DFT results

FeAl6 (Cmcm), Zr substituting for Al (site 2 of 3), 1 in 24 by r²SCAN (remark: doubtful: the result may have an error that comes from the set-up or the analysis) -> ⟨d⟩ from the doped site to its 11 NNs 2.841 angstrom
hexagonal Al3Ir (P6_3/mmc, No. 194), iridium-site cadmium, x_Cd = 5.56% by r²SCAN (remark: doubtful: the cells may differ in a second way, such as a distortion that only some of them made, so their differences needn't come from the stated change) -> ⟨d⟩ from the doped site to its 11 NNs 2.792 angstrom
Ag3Cu2InSn2 (Pm), Au substituting for Ag (next to 2 Ag, 4 Cu, 2 In and 3 Sn), 1 in 12 by r²SCAN (remark: doubtful: the result may have an error that comes from the set-up or the analysis) -> ⟨d⟩ from the doped site to its 11 NNs 2.990 angstrom